Within RPBE on rescaled rev-vdW-DF2 geometries, Cl diffusion into the Co/Si-terminated CoSi<sub>2</sub>(110) surface (starting at the energetically preferred surface site and ending at the preferred site in the first 2.15 Å below the surface, 1.2 Cl atoms/nm²) (remark: not checked against measurements; a lower route may have been missed; the saddle leads to a state with a displaced host atom) is found to have an overall barrier (without zero-point energy) of 6.45 eV.

Within ωB97X-D3(BJ), the reactant complex of the gas-phase ligand exchange MoH2Cl3 + AlH3 → MoH3Cl2 + AlH2Cl (doublet) is found to have a Al-Cl distance (bond that the reaction forms) of 3.28 Å and a Al-Cl Mayer bond order (bond that the reaction forms) of 0.02.

the SiCl<sub>4</sub>* → SiCl<sub>3</sub>* + Cl* elementary reaction on Si-terminated NiSi<sub>2</sub> ((111) facet) with an Cl precoverage of 8.7 per nm² (A = 1.15 nm²) was studied in harmonic transition-state theory on RPBE//rev-vdW-DF2 (remark: the barrier may be too high, as the path starts above the reactants' lowest state; the surface itself rearranges; the layer rearranges into a higher form than its reference, and a lower one may exist; the barrier may be too low, as DFT didn't follow the whole path; may be too fast, as any rise to the separated fragments isn't counted), where its log10 of the reaction probability per collision from the gas (300 °C, if the layer doesn't block it) equals -39.0.

Within r2SCAN with a full core hole, an O atom (neighbours Ga at 1.83 Å (which has 4 O), Zn at 2.00 Å (4 O), In at 2.11 Å (5 O); 2.72 Å from the defect) at an O vacancy (charge 0; the missing O was bonded to 2 In and 2 Zn; nearest metals Zn at 1.8 Å, In at 1.9 Å, Zn at 2.1 Å, In at 2.4 Å and Ga at 3.4 Å) in amorphous phase of In-Ga-Zn-O with 4:2:3 cation stoichiometry (remark: such values missed their lab check; a learned potential made the glass) is found to have a shift of the onset of the O K-edge absorption (relative to the same atom without the defect) of -0.25 eV and a shift of the centroid of the O K-edge absorption (relative to the same atom without the defect) of -0.11 eV.

Within PBEsol ΔSCF on HSE06+D3(BJ) geometries, an O atom (bonded to 3 Hf at 1.98 to 2.15 Å; 5.1 Å from the defect's centre; 3.3 Å into the amorphous HfO2 from the interface) at a Se vacancy with added 2 F (charge 0; 1.3 Å into the monolayer WSe2 from the interface) in a stack of a-HfO<sub>2</sub>/1L-WSe<sub>2</sub> heterostructure (remark: atoms' shifts narrowly missed their lab check; one small model of the interface) is found to have a core-level O 1s binding-energy shift (relative to the mean line inside the amorphous HfO2 without the defect) of -0.04 eV, an initial-state part of the O 1s shift (relative to the mean line inside the amorphous HfO2 without the defect) of -0.11 eV and a final-state (screening) part of the O 1s shift (relative to the mean line inside the amorphous HfO2 without the defect) of 0.07 eV.

Within r2SCAN+rVV10, a regular Si-O bond near the interface of amorphous HfO2 on amorphous SiO2 (1.3 Å into the amorphous SiO2 from interface 1, total charge 0, reaction: among the atoms of Si-O + NH3, a step that breaks Hf-O, Hf-O, Si-O, Si-N and N-H and forms Si-N and O-H) (remark: one path at one site in one model; may include a change elsewhere in the stack; not checked against measurements) is found to have a reaction energy (final less initial state) of 0.50 eV.

Tungsten in an interstitial position in magnesium aluminate spinel was studied in DD-RSH-CAM (remark: a lower state may be missing; a further charge may be stable; this method missed its lab check), where its lowest stable charge equals -3 e.

B on Mg's site next to Li on Mg's site in MgO (space group Fm-3m) (charge -1, spin 1/2, about Cs symmetry, nucleus: O with 5 Mg at 1.96 to 2.05 Å, 2.75 Å from the atom with the most spin) was studied in PBEsol on HSE06 geometries, where its isotropic ¹⁷O hyperfine coupling a equals -49.5 MHz, its axial ¹⁷O hyperfine coupling b (A∥ = a + 2b) equals -4.04 MHz, its quadrupole coupling eQVzz/h of ¹⁷O equals 1.23 MHz and its net spin on the atom (in its Voronoi cell) equals 0.040 electrons.

Within LAK on r2SCAN geometries, InAlP<sub>2</sub> in space group P-4m2 doped to 3.4×10²⁰ cm⁻³ with Se on the P sublattice (1.56% of sites) (ordered alloy, periodic dopants in charge state q = 0, undoped lattice parameters from r2SCAN, w/o SOC) (remark: not checked against measurements) is found to have an energy of the conduction valley at 0.21 of the way from Γ to Z relative to the band edge (undoped host) of 0.137 eV, a change on doping in the energy of the conduction valley at 0.21 of the way from Γ to Z relative to the band edge of 0.003 eV, an energy of the conduction valley at R relative to the band edge (undoped host) of 0.323 eV and a change on doping in the energy of the conduction valley at R relative to the band edge of -0.006 eV.

A zinc substitutional on gallium next to a vacancy on the gallium sublattice in wurtzite gallium nitride (spin magnetic moments of 3 and 2 μB in charge states -1 and -2, respectively) was studied in HISS (remark: the spin is unsure; the pair isn't bound at some charges; such values missed their lab check), where its vertical emission energy if radiative (electron capture at charge -1) equals 1.24 eV, its vertical photoionization energy (electron release from charge -2) equals 2.64 eV, its vertical emission energy if radiative (hole capture at charge -2) equals 1.42 eV and its vertical photoionization energy (hole release from charge -1) equals 2.82 eV.

Ru at the coincidence interface of Ir(111) with N-terminated TiN(111) (most stable site, one solute atom per 1.02 nm², matched at 16:13 surface cells, rotated by 13.9°, TiN strained by 0.8% and 0.8%) was studied in r²SCAN (remark: an idealized interface, with no sites tried inside the TiN), where its shortest Ru-N distance from the solute equals 2.16 Å, its shortest Ru-Ir distance from the solute equals 2.57 Å, its shortest Ru-Ti distance from the solute equals 2.90 Å, its Bader charge of the Ru solute equals 0.56 e and its Voronoi volume of the Ru solute equals 13.6 Å³.

Within r²SCAN, Ti solute atom in the Σ9 (114)/[1-10] symmetric tilt GB of face-centred cubic Ir (on the Ir site under the strongest compression, 1 solute/1.25 nm²) (remark: this method missed its lab check) is found to have a segregation energy from a substitutional site in bulk Ir (negative if bound) of 0.25 eV.

Within LAK on r2SCAN geometries, an O atom (bonded to 3 Ga; 3.18 Å from the defect) at interstitial H (charge -1; as a hydroxyl; nearest metals Ga at 2.5 Å, Ga at 2.5 Å, Ga at 2.7 Å, Ga at 3.2 Å and Ga at 3.2 Å) in amorphous Ga2O3 (remark: such values missed their lab check; a learned potential made the glass; metals trap two of the electrons) is found to have a quadrupole coupling C_Q of ¹⁷O of 4.50 MHz.

Within r2SCAN+rVV10 on rescaled r2SCAN geometries, the bound S–vacancy pair, with the vacancy on the Ir site, in iridium monosilicide (space group Pnma, No. 62) (4 Si and 1 Ir around S, counting Ir vacancy formation relative to pure Ir, S supplied by H<sub>2</sub>S with loss of H<sub>2</sub>) (remark: not checked against measurements) is found to have a solution energy (without zero-point energy) of 2.53 eV and a solution energy (with zero-point energy from r2SCAN) of 2.45 eV.

An erbium substitutional on tantalum in Aurivillius-phase strontium bismuth tantalate (space group Cmc2<sub>1</sub>, No. 36) was studied in r²SCAN, where its distance from the Er atom to its nearest neighbour, O (charge 0) equals 2.12 Å, its displacement of the Er atom from the lattice site (charge 0) equals 0.21 Å, its distance from the Er atom to its nearest neighbour, O (charge -2) equals 2.12 Å and its displacement of the Er atom from the lattice site (charge -2) equals 0.09 Å.

Within r²SCAN, barium titanate (space group P4mm, No. 99) (tetragonal perovskite, [111] uniaxial tensile stress, remaining stresses relaxed to zero) (remark: in r2SCAN the structure is unstable, or nearly so, even before it's strained; the structure may change to another form before the highest stress) is found to have a strain energy (at 15% tensile strain) of 110.8 meV/atom and a strain energy (at 17.5% tensile strain) of 136.4 meV/atom.

Within HSE06, Al on Hf's site next to Ti on Hf's site in HfZrO4 (space group Pc) (polar orthorhombic phase, Hf and Zr in alternate (001) planes, charge -2, spin 1/2, about C1 symmetry, nucleus: Ti with 6 O at 1.98 to 2.19 Å, part of the defect and with the most spin) (remark: transition-metal guests' couplings missed their lab check; much of the isotropic part may be the PAW potential's error; the orbital term is left out, and may be large) is found to have a principal ⁴⁷Ti hyperfine value (smallest in size) of 14.8 MHz, a principal ⁴⁷Ti hyperfine value (middle in size) of 37.1 MHz, a principal ⁴⁷Ti hyperfine value (largest in size) of 74.9 MHz and a core-polarization part of the isotropic ⁴⁷Ti hyperfine coupling of 61.2 MHz.

Within r²SCAN, nickel on the aluminum sublattice at a threading edge dislocation with b = 1/3⟨11-20⟩ in aluminum nitride (space group P6<sub>3</sub>mc, No. 186) (Burgers vector 1/3⟨11-20⟩, line along [0001], glide plane (1-100), core structure: 4 ring, one defect per 10.0 Å of line) (remark: this method missed its lab check in Si; the clean core has a lower form, which was corrected for; the core shifts or is rebuilt, so it depends on the defects' spacing) is found to have a binding energy to the dislocation (positive if they attract, charge -1) of 1.59 eV, a binding energy to the dislocation (positive if they attract, charge +1) of 1.91 eV and a binding energy to the dislocation (positive if they attract, charge 0) of 1.20 eV.

a Ge dangling bond (backed by two Si and one Ge) near the interface of SiO2 on relaxed Si0.5Ge0.5(001) (0.5 Å into the Si0.5Ge0.5 from interface 2, total charge +1, reaction: Ge-H + H on an anion → bare Ge + H2) was studied in r²SCAN (remark: one path at one site in one model; only H's modes are counted; the same calculation in HSE06 missed its lab check), where its zero-point correction to the forward barrier (with hydrogen) equals -0.139 eV, its zero-point correction to the forward barrier (with deuterium) equals -0.098 eV, its zero-point correction to the reverse barrier (with hydrogen) equals -0.012 eV, its zero-point correction to the reverse barrier (with deuterium) equals -0.008 eV, its zero-point correction to the reaction energy (with hydrogen) equals -0.127 eV and its zero-point correction to the reaction energy (with deuterium) equals -0.090 eV.

Within r2SCAN+rVV10, a surface O atom (bonded to Si, and to V of the adsorbate; 0.3 Å below the adsorbate-free surface's top heavy atom) beside the adsorbed product of the step O-H* + V(NMe2)4 → O-V(NMe2)3* + HNMe2 on α-cristobalite SiO<sub>2</sub> (101) with silanol number α<sub>OH</sub> = 4.9 nm⁻² (single silanols) (areal coverage of 0.61 per square nanometer) (remark: the product may have lower forms) is found to have a bond length O-Si of 1.59 Å and a bond length O-V (to the adsorbate) of 1.83 Å.

boron arsenide (space group F-43m, No. 216) (under uniaxial tension along [210], all other stress components relaxed) was studied in RPBE (remark: the same calculation in r2SCAN missed its lab check), where its ideal tensile strength (first peak of the true stress) equals 31.7 GPa.

Within DD-PBE0 on HSE06 geometries, a tantalum substitutional on zirconium next to an oxygen interstitial in monoclinic zirconia (charge 0, spin 1/2, about C1 symmetry, nucleus: Zr with 8 O at 2.08 to 2.36 Å, 2.11 Å from the atom with the most spin) (remark: this charge is never the stable one; the isotropic part is numerically unsure by about 3 MHz; the isotropic part lacks core polarization) is found to have an isotropic ⁹¹Zr hyperfine coupling a of 14.9 MHz.

Within optB88-vdW//rev-vdW-DF2, Pt(CH<sub>3</sub>)F<sub>5</sub>_ads on platinum (111) (remark: the same calculation in rev-vdW-DF2 missed its lab check) is found to have a formation energy (against Pt(s), CH4(g), HF(g) and H2(g)) of 3.92 eV.

Within r2SCAN on HSE06 geometries, a gallium substitutional on indium next to a molybdenum substitutional on indium in bixbyite indium oxide (charge +1, spin 1, on the In site with 6 O at a mean 2.18 Å and the In site with 6 O at a mean 2.19 Å, about C1 symmetry, nucleus: In with 6 O at 2.13 to 2.27 Å, 3.33 Å from the atom with the most spin) (remark: the isotropic part lacks core polarization) is found to have an isotropic ¹¹⁵In hyperfine coupling a of 110 MHz and an axial ¹¹⁵In hyperfine coupling b (A∥ = a + 2b) of 1.16 MHz.

The etch step (*Ge)2(*GeH)Ge(SH) + HF(g) + HF(g) → (*Ge)(*GeH)GeF(SH) + *GeH + HF(g) (HF breaking the Ge-Ge back bond, with a second HF as the proton's relay) on Ge(100)-(2×1), with one SH and one H on each dimer, and every SH on the same side of the row (at a site where one Ge atom starts bonded to S at 2.26, Ge at 2.45, Ge at 2.46, Ge at 2.50 Å, 1.28 nm² cell) was studied in rev-vdW-DF2//r2SCAN+rVV10 (remark: r2SCAN+rVV10 missed its lab check on barriers), where its activation barrier (from the adsorbed state) equals 1.40 eV, its transition-state energy (relative to the separated reactants) equals 0.50 eV and its reverse barrier (from the adsorbed products) equals 0.46 eV.

A Ti atom (bonded to 1 H at 1.76 Å and 5 N at 2.03 to 2.15 Å; bonded to the added H; in the electrode's outer plane) at interstitial H (1.6 Å into the amorphous HfO2 from the electrode's outer plane) in a stack of TiN(001)–amorphous HfO<sub>2</sub>–TiN(001) junction was studied in LAK ΔSCF on r2SCAN geometries (remark: atoms' shifts narrowly missed their lab check; one small model of the interface; the stack has a lower, rebuilt form; includes a wider rearrangement of the stack; atoms move off their sites), where its core-level Ti 2p3/2 binding energy (from the Fermi level, calibrated to one measured line) equals 454.78 eV and its core-level Ti 2p binding-energy shift (relative to the mean line inside the electrode without the defect) equals -0.28 eV.

P21/c Hf<sub>0.25</sub>Zr<sub>0.75</sub>O<sub>2</sub> with 6.25% of the cations replaced by Y, charge-balanced by O vacancies at 1.56% site concentration (zero stress, one Zr<sub>23</sub>Hf<sub>7</sub>Y<sub>2</sub>O<sub>63</sub> special quasirandom structure (SQS)) was studied in r2SCAN+rVV10 (remark: not checked against measurements), where its Hill bulk modulus equals 189 GPa and its Hill shear modulus equals 89 GPa.

Interstitial chlorine diffusion in cubic gallium arsenide (path: the lowest for long-range travel, charge -1) was studied in PBEsol (remark: the same calculation in r2SCAN missed its lab check), where its lowest principal value of the saddle's elastic dipole less the ground state's orientation average (positive if it expands the crystal) equals -3.8 eV, its middle principal value of the saddle's elastic dipole less the ground state's orientation average (positive if it expands the crystal) equals -1.3 eV and its highest principal value of the saddle's elastic dipole less the ground state's orientation average (positive if it expands the crystal) equals 9.0 eV.

Within r²SCAN, an O atom (bonded to 2 Ga and 2 Zn; 3.65 Å from the defect) at an O vacancy (charge +2; the missing O was bonded to 2 Ga and 1 Zn; nearest metals Ga at 1.9 Å, Zn at 2.6 Å, Ga at 2.6 Å, Ga at 3.3 Å and Zn at 3.4 Å) in amorphous phase of In-Ga-Zn-O with 1:3:2 cation stoichiometry (remark: such values missed their lab check; a learned potential made the glass) is found to have a quadrupole coupling C_Q of ¹⁷O of 2.59 MHz and a field-gradient asymmetry η of 0.47.

A rhodium substitutional on niobium in ζ-niobium pentoxide was studied in DD-RSH-CAM (remark: less sure for a partly filled d or f shell; a charge may not be stable), where its transition level above valence band (+1/0) equals 1.84 eV, its transition level below conduction band (+1/0) equals 2.98 eV, its transition level above valence band (0/-1) equals 2.06 eV and its transition level below conduction band (0/-1) equals 2.75 eV.

Within optB86b-vdW on r2SCAN geometries, a niobium substitutional on scandium in AlSc (space group Pm-3m, No. 221) (rich limits from the elemental reference phases or the onset of spontaneous vacancy formation, neglecting secondary compound phases) (remark: not checked against measurements) is found to have a solution energy (Sc-rich, Nb from bulk Nb) of 1.15 eV and a solution energy (Al-rich, Nb from bulk Nb) of 0.20 eV.

Within RPBE on r2SCAN geometries, the recoil ejection of Cl from the surface of initially clean NiAl(110) surface with Cl added to a coverage of 4.3 × 10¹⁴ cm⁻² (kick along the outward normal to the Cl atom, which has 1 Cl-Ni and 1 Cl-Al bonds to the surface and is outermost, 0.92 nm² cell at 0 K) (remark: not checked against measurements) is found to have a frozen-atom removal energy (to take neutral Cl far away with every atom frozen) of 3.02 eV.